Within PBEsol ΔSCF on r²SCAN+rVV10 geometries, a surface Rh atom (bonded to 9 Rh, and to N of the adsorbate; 0.2 Å above the adsorbate-free surface's top heavy atom) beside reacted N2O (split into N2 (on Rh) and O (on Rh)) on pristine rhodium (111) substrate (θ = 1.01 nm⁻²) (remark: other products may be lower) is found to have a Rh 3d5/2 BE (vs. E<sub>F</sub>, one-point calibration to experiment) of 307.29 eV and a binding energy offset of the rhodium 3d5/2 photoemission peak from the substrate's own peak of 0.08 eV.